formula & space group & theory & result \\
\hline
Ti$_{2}$RhPtGa$_{2}$ & P$\bar{6}$m2 & DFT (PBEsol) & lowest ω$_{opt}$(Γ) (< 0 if imaginary) 41.67 cm-1; 300 K lattice-scattering resistivity in the basal plane 37.67 micro-ohm cm; 300 K lattice-scattering resistivity along c 17.57 micro-ohm cm; EPC constant λ 0.563; mean free path of electrons at 300 K 4.620 nm \\
Co$_{3}$Si & Pm$\bar{3}$m & MACE-MPA-0 (machine-learned potential) & lowest ω$_{opt}$(Γ) (< 0 if imaginary) 144.5 cm-1 \\